anatase TiO2 with 4 Sc for Ti and 4 Ta for Ti in 8 formula units, lowest arrangement found, stress-free, space group P2/c by r2SCAN+rVV10 (remark: not checked against measurements) → ⟨Sc–X⟩ bond length 2.088 angstrom, effective co-ordination number of scandium 6, ⟨Ta–X⟩ bond length 1.980 angstrom, effective co-ordination number of tantalum 5.8
Ruddlesden-Popper Sr2TiO4 with 2 La for Sr and 2 Sc for Ti in 4 formula units, lowest arrangement found, stress-free, space group Pc by r2SCAN+rVV10 (remark: not checked against measurements) → ⟨Sc–X⟩ bond length 2.070 angstrom, shortest Sc–ligand distance 2.032 angstrom, effective co-ordination number of scandium 5.9, Δr_max(Sc) from the ideal site 0.04 angstrom, Δr_max(O) from the ideal site 0.33 angstrom
anatase TiO2:Sc,Li (2 Sc replacing Ti, 2 interstitial Li, 8-formula-unit cell), most stable configuration found, cell and ions fully relaxed, P-1 symmetry by r2SCAN+rVV10 (remark: not checked against measurements) → ⟨Sc–X⟩ bond length 2.078 angstrom, effective co-ordination number of scandium 5.9, ⟨Ti–X⟩ bond length 1.946 angstrom, effective co-ordination number of titanium 5.6, ⟨Li–X⟩ bond length 1.951 angstrom, effective co-ordination number of lithium 4.5
rutile-structured TiO2 with 2 scandium substituted for titanium and 1 missing oxygen atom per 12 formula units, unstressed, most stable arrangement identified, Pm space group by r2SCAN+rVV10 (remark: not checked against measurements; the rutile cell can't hold a distortion that may lower it) → ⟨Sc–X⟩ bond length 2.094 angstrom, shortest Sc–ligand distance 2.061 angstrom, effective co-ordination number of scandium 6, Δr_max(Sc) from the ideal site 0.11 angstrom, ⟨Ti–X⟩ bond length 1.927 angstrom, shortest Ti–ligand distance 1.754 angstrom
rutile-phase TiO2 containing 1 Sc in place of Ti and 1 F in place of O per 8 formula units, energetically preferred among the configurations studied, mechanically free, space group No. 44 (Imm2) by r2SCAN+rVV10 (remark: not checked against measurements) → ⟨Sc–X⟩ bond length 2.066 angstrom, shortest Sc–ligand distance 2.035 angstrom, effective co-ordination number of scandium 6, Δr_max(Sc) from the ideal site 0.07 angstrom, ⟨Ti–X⟩ bond length 1.945 angstrom, shortest Ti–ligand distance 1.800 angstrom